{"formula": "Y7TcSi8O28", "sg": "P1", "xc": "r2SCAN meta-GGA", "D_calc [g/cm^3]": 4.13, "energy relative to competing phases [meV per atom]": 54, "cohesive energy (E_coh) [eV per atom]": 6.76}